DFT results

compound & system & theory & remark & energy of the initial state relative to the neutral passivated site alone and H2 in the gas [eV] & energy of the transition state relative to the neutral passivated site alone and H2 in the gas [eV] & energy of the final state relative to the neutral passivated site alone and H2 in the gas [eV] \\
\hline
O-Hf2 dangling bond near the amorphous-HfO$_{2}$/monolayer-MoS$_{2}$ heterointerface & 1.2 Å into the amorphous HfO2 from interface 1, total charge 0, reaction: O-H + H′2 → O-H′ + HH′ & HISS & one path at one site in one model; not checked against measurements & 0.13 & 1.55 & 0.13 \\